Q: What does GGA-PBEsol give for BaNi$_3$Li$_2$ (space group P6/mmm)?
A: The ρλ perpendicular to the c-axis is 15.68 10⁻¹⁶ Ω m², the out-of-plane (c-axis) ρλ product is 30.59 10⁻¹⁶ Ω m², the ν (Hill average) is 0.323, the polycrystalline longitudinal sound velocity is 4.058 km s⁻¹, the shear sound speed (polycrystalline) is 2.075 km s⁻¹ and the Debye temperature from elastic constants is 279.9 K.

Q: What does r²SCAN give for ZrAlC2 (space group P4/mmm)?
A: The ρλ perpendicular to the c-axis is 11.76 10⁻¹⁶ Ω m² and the out-of-plane (c-axis) ρλ product is 4.586 10⁻¹⁶ Ω m².

Q: What does GGA-PBEsol give for CaZrSb (space group P4/nmm)?
A: The ρλ perpendicular to the c-axis is 22.35 10⁻¹⁶ Ω m², the out-of-plane (c-axis) ρλ product is 444.2 10⁻¹⁶ Ω m², the ν (Hill average) is 0.264, the polycrystalline longitudinal sound velocity is 4.566 km s⁻¹, the shear sound speed (polycrystalline) is 2.587 km s⁻¹ and the Debye temperature from elastic constants is 289.5 K.

Task: estimate the r²SCAN result for Nb$_2$AlC (space group R3m).
Answer: ρλ perpendicular to the c-axis 9.774 10⁻¹⁶ Ω m² and out-of-plane (c-axis) ρλ product 45.33 10⁻¹⁶ Ω m²